DFT results

Compound	Symmetry	Functional	Remark	Maximum local magnetic moment [Bohr magnetons]	Magnetization [T]	Spin polarization ratio at the Fermi energy (absolute value) [%]
C1 Ge3 Nd5	No. 12	r2SCAN	4f moments left out; the magnetic order is undecided	0.06	0.02	5